DFT results

Formula & Symmetry & Theory & Result \\
\hline
Li$_{3}$Mg$_{2}$O$_{6}$W & C2/m & r2SCAN+U & electron m* (∥ a) 1.6 m0; effective electron mass along c* 12 m0; electron effective mass m$_{e}$* along the b direction 15 m0 \\
MgO$_{8}$V$_{3}$ & C2/c & r2SCAN+U & conduction-band effective mass at 2° from [101] 12 m0; conduction-band effective mass at 18° from [10−1] 13 m0; electron effective mass m$_{e}$* along the b direction 18 m0 \\
Se$_{6}$Sn$_{2}$Tl$_{3}$U & C2/m & r2SCAN+rVV10 & electron effective mass along a direction 4° from [001] 4.9 m0; electron effective mass m$_{e}$* along the b direction 5.5 m0; m$_{e}$* at 4° from the (100) plane normal 12 m0 \\
GaMoSbO6 & P42nm & r2SCAN & effective mass of electrons in the (001) plane 9.5 m0; effective mass of electrons along the crystallographic c axis 6.1 m0 \\
BiS$_{3}$Sb$_{3}$Te$_{3}$ & Cm & r2SCAN+rVV10 & electron effective mass m$_{e}$* along the b direction 0.15 m0; electron effective mass along a direction 2° from [001] 0.19 m0; m$_{e}$* at 2° from the (100) plane normal 0.58 m0 \\
Al$_{2}$O$_{5}$Pb & Cmcm & r2SCAN & effective mass of electrons along the crystallographic c axis 0.28 m0; electron m* (∥ a) 0.50 m0; electron effective mass m$_{e}$* along the b direction 0.53 m0 \\
AgO$_{6}$SbTe & P-31c & r2SCAN & effective mass of electrons in the (001) plane 0.31 m0; effective mass of electrons along the crystallographic c axis 0.46 m0 \\
Be$_{2}$Cm$_{2}$GeO$_{7}$ & P-42$_{1}$m & r2SCAN & effective mass of electrons in the (001) plane 0.44 m0; effective mass of electrons along the crystallographic c axis 0.50 m0 \\